Simulation summary

RPBE predicts that interstitially dissolved fluorine at the asymmetric 70° boundary between (10 -6 -4 1) and (8 -6 -2 -9) facing planes in hcp ruthenium (MLIP stability rank 3/79 (rank 1 most stable), solute coverage 0.99 atoms/nm²) (remark: not checked against measurements) has a segregation energy relative to the most stable bulk Ru site (negative = bound) of -2.52 eV.